Computed values

Formula & Symmetry & Case & Theory & Remark & Result \\
\hline
Cu2CrSiSe4 & Pmn21 & - & MACE-MPA-0 (machine-learned potential) & - & min. optical phonon freq. at Γ (imag. as negative) 29.48 cm-1 \\
RbLi2SbCl6 & R-3 & - & SevenNet-l3i5 (machine-learned potential) & - & min. optical phonon freq. at Γ (imag. as negative) 45.78 cm-1 \\
Heusler MnNi2Sb & Fm-3m & - & GGA-PBEsol & - & min. optical phonon freq. at Γ (imag. as negative) 131.9 cm-1 \\
SnTiBr6 & Fm-3m & - & DFT-LDA & - & min. optical phonon freq. at Γ (imag. as negative) -65.04 cm-1 \\
TaNb2W4Cr & R-3m & - & GGA-PBEsol & - & min. optical phonon freq. at Γ (imag. as negative) 118.0 cm-1 \\
ZnCuAg3 & Cm & - & PET-MAD-S 1.6 (machine-learned potential) & - & min. optical phonon freq. at Γ (imag. as negative) 64.57 cm-1 \\
Ba5Ga & P4/mmm & - & GGA-PBEsol & - & min. optical phonon freq. at Γ (imag. as negative) 29.80 cm-1 \\
Mg2SnSiN4 & I-4 & uniaxially strained by +1% along [001] & GGA-PBEsol & - & min. optical phonon freq. at Γ (imag. as negative) 223.7 cm-1; direction-averaged optical dielectric constant 5.231; isotropically averaged refractive index n(λ → ∞) 2.287; optical anisotropy Δn (ne − no) 0.092 \\
HgCd4SSe4 & R3m & - & PET-MAD-S 1.6 (machine-learned potential) & - & min. optical phonon freq. at Γ (imag. as negative) 19.73 cm-1 \\
C7H5IO2 & P21 & under an applied pressure of 3 GPa & r2SCAN+D3(BJ) & - & min. optical phonon freq. at Γ (imag. as negative) 38.55 cm-1 \\
Nb2Ge & I4/mmm & - & PET-MAD-S 1.6 (machine-learned potential) & - & min. optical phonon freq. at Γ (imag. as negative) 164.7 cm-1 \\
Sc6FeAg2 & Amm2 & - & MACE-MPA-0 (machine-learned potential) & doubtful & min. optical phonon freq. at Γ (imag. as negative) 42.13 cm-1 \\
Hf3As4 & C2/m & - & PET-MAD-S 1.6 (machine-learned potential) & - & min. optical phonon freq. at Γ (imag. as negative) 87.46 cm-1 \\
HgCd2SSe2 & Imm2 & - & GGA-PBEsol & - & min. optical phonon freq. at Γ (imag. as negative) 28.10 cm-1 \\
Au3Ni4 & C2/m & - & PET-OMat-S (machine-learned potential) & - & min. optical phonon freq. at Γ (imag. as negative) 77.03 cm-1 \\
HfCo4Ge3 & I4/mmm & - & HSEsol & doubtful: it relaxed to a cell whose proportions differ from the given one's by over 8% & min. optical phonon freq. at Γ (imag. as negative) 94.89 cm-1 \\
Ru7Pt & P-6m2 & - & MACE-MPA-0 (machine-learned potential) & - & min. optical phonon freq. at Γ (imag. as negative) 59.26 cm-1 \\
IrNi3Ag4 & R3m & - & PET-OMat-S (machine-learned potential) & - & min. optical phonon freq. at Γ (imag. as negative) 31.56 cm-1 \\
Hf4MoGe3 & I4/mcm & - & GGA-PBEsol & - & min. optical phonon freq. at Γ (imag. as negative) 76.73 cm-1 \\
Mg2CdSnO4 & Imm2 & - & SevenNet-0 (machine-learned potential) & - & min. optical phonon freq. at Γ (imag. as negative) 75.40 cm-1 \\
Ag2FeSe2O6 & R-3m & - & GGA-PBEsol & not the ground state & min. optical phonon freq. at Γ (imag. as negative) -82.96 cm-1 \\
MoRuAl & P-6m2 & - & MACE-MPA-0 (machine-learned potential) & - & min. optical phonon freq. at Γ (imag. as negative) -72.78 cm-1 \\
Cd4ZnSeTe4 & Cm & - & GGA-PBEsol & - & min. optical phonon freq. at Γ (imag. as negative) 31.77 cm-1 \\
La2SnBr2 & P-3m1 & - & rev-vdW-DF2 & - & min. optical phonon freq. at Γ (imag. as negative) 66.39 cm-1 \\
Nb3Ru5Ir4 & Pmmm & - & MACE-MPA-0 (machine-learned potential) & - & min. optical phonon freq. at Γ (imag. as negative) 87.80 cm-1 \\
FePt3Ni8 & P2/m & - & EAM (force field) & - & min. optical phonon freq. at Γ (imag. as negative) 62.02 cm-1 \\
Mg2Zn2Se3Te & P3m1 & - & GGA-PBEsol & - & min. optical phonon freq. at Γ (imag. as negative) 31.85 cm-1 \\
MgP2O6 & C2/m & - & CHGNet 0.3.0+D3(BJ) (machine-learned potential) & - & min. optical phonon freq. at Γ (imag. as negative) -396.0 cm-1 \\
La3Te2S2 & C2/m & - & MACE-MPA-0 (machine-learned potential) & - & min. optical phonon freq. at Γ (imag. as negative) 51.19 cm-1 \\
CrZr2NbN4 & C2/m & - & MACE-MPA-0 (machine-learned potential) & - & min. optical phonon freq. at Γ (imag. as negative) 104.2 cm-1 \\
Y2WMoGe2C & Cm & - & SevenNet-0 (machine-learned potential) & - & min. optical phonon freq. at Γ (imag. as negative) 93.55 cm-1 \\
Hf2Zr2CN3 & R-3m & - & PET-MAD-S 1.6 (machine-learned potential) & - & min. optical phonon freq. at Γ (imag. as negative) 91.30 cm-1 \\